ScHf₄In₅ (space group P4/mmm, No. 123), neutral Hf_Sc, relative to the pure elements, supercell of 40 atoms
functional: vdW-DF-cx
remark: doubtful: it includes the strain energy of another functional's geometry
E_form: 0.73 eV

Mg₅Rh₆Bi, film with its surfaces parallel to the (010) planes, approximately 13 Å thick, {110} in cubic notation, with cadmium replacing the outermost magnesium
functional: MGGAC
work function φ: 4.55 eV